Computed values

compound, symmetry, case, method, remark, calculated band gap [eV], experiment
CH6F6N3Bi, R-3m, -, MS-B86bl, -, 1.38, -
ZnAg4Sr, "P-6m2, hexagonal", -, r2SCAN+SOC, -, 0.00, -
PtNi2IrSc2, "C2/c, monoclinic", +1.12% shear strain between [001] and [010], DFT-HSE06, -, 0.00, -
ordered Hg0.5Zn0.5Se, "Cm, monoclinic", +1.5% uniaxial strain along [11-20], DFT-HSE06, -, 0.71, -
TaRbI6, "R-3m, rhombohedral", -, DFT-r2SCAN, doubtful: it relaxed to a cell whose proportions differ from the given one's by over 8%, 1.02, -
Ir3Ag2Co2, "Cm, monoclinic", -, DFT-PBEsol, -, 0.00, -
SnTl3Ag2Zr2, "Fmmm, orthorhombic", -, vdW-DF-cx, -, 0.00, -
GaPt2La, "P63/mmc, hexagonal", -, DFT (LDA), -, 0.00, -
Ga3In3PSb5, "Pmm2, orthorhombic", -, TPSS, -, 0.00, -
NiCrSi, "Pnma, orthorhombic", spins up-down-up-down, DFT-HSE06, -, 0.00, -
Cd5OTe4, "I-4m2, tetragonal", -2.4% uniaxial strain along [001], DFT-HSE06, -, 1.30, -
NiSr3O4, "R-3c, rhombohedral", on the lattice of Ba3NiO4, DFT-HSE06, -, 3.64, -
Al10WTi, "P312, trigonal", +1% biaxial strain in the (0001) plane, DFT-HSE06, -, 0.00, -
Cu3La3Sb4, "I-43d, cubic", -, BLYP+D3(BJ), -, 0.32, -
Pd6Se, "R-3m, rhombohedral", -, DFT-PBEsol, -, 0.00, -
C22H14N2O2S, "C2/c, monoclinic", +0.8% biaxial strain in the (100) plane, DFT (LDA), -, 1.61, -
Hf3S4Te2, "P3m1, trigonal", -, HSE06+D3(BJ), -, 0.00, -
tetragonal dichromium boride, -, at 4.5 GPa, r2SCAN-L, -, 0.00, "Cr2B (tetragonal, I4/mcm) at ambient pressure: band gap 0 eV (metallic, no gap)"
ordered Zr0.75Ti0.25CoGe, "Pm, monoclinic", +0.8% uniaxial strain along [100], PBEsol+DMFT, -, 0.00, -
ordered WSe1.25Te0.75, "P3m1, trigonal", -, DFT (LDA), -, 0.20, -
LiLuPtGe, F-43m, -, DFT-r2SCAN, -, 0.47, -
SnCuLa3Se7, "P63, hexagonal", -, DFT-r2SCAN, -, 1.61, -
In4P2BiSb, "Pmm2, orthorhombic", -1.5% uniaxial strain along [100], SCAN, -, 0.00, -
Cu8W, "I4/mmm, tetragonal", -, vdW-DF-C09, -, 0.00, -